Task: estimate the PW91 result for Co₇Zr₄Ge₆ (Im3̄m, cubic).
Answer: density of states within about 0.4 eV of the Fermi level 0.549 states/eV per atom

Task: estimate the DFT (PBEsol) result for Mo₅W₃N₈ (C2/m, monoclinic) (remark: doubtful: the cells may differ in a second way, such as a distortion that only some of them made, so their differences needn't come from the stated change).
Answer: density of states within about 0.4 eV of the Fermi level 0.440 states/eV per atom

Task: estimate the rev-vdW-DF2 result for TaMo₂TiTe₈ (Pmm2, orthorhombic).
Answer: density of states within about 0.4 eV of the Fermi level 0.470 states/eV per atom

Task: estimate the SCAN result for TiTa₂C₃ (C2/m, monoclinic) (ε_[100] = -4.5%, uniaxial).
Answer: density of states within about 0.4 eV of the Fermi level 0.276 states/eV per atom

Task: estimate the DFT (LDA) result for HfTaMoC3 (C2/c).
Answer: density of states within about 0.4 eV of the Fermi level 0.401 states/eV per atom

Q: What does DFT (LDA) give for Al₂RhRu (P2/m, monoclinic) (P2/m configuration)?
A: The density of states within about 0.4 eV of the Fermi level is 0.365 states/eV per atom.

Task: estimate the DFT (PBEsol) result for Ni₂Pt₃Fe (P2/m, monoclinic) (under biaxial strain of +1.6% in the (001) plane, other dimensions fixed).
Answer: density of states within about 0.4 eV of the Fermi level 1.244 states/eV per atom, spin polarisation near the Fermi level -35.63 %, largest spin moment on one atom 2.974 μB, energy relative to the unstrained cell 10.97 meV/atom and mean in-plane stress, positive in tension 8.331 GPa

Q: What does DFT (PBE) give for NiCoSi₄ (C2/m, monoclinic) (biaxial ε∥ = +3%, (001) plane) (remark: doubtful: the average over energy may be far from the value at the Fermi level itself, and can even change the other way)?
A: The density of states within about 0.4 eV of the Fermi level is 0.200 states/eV per atom.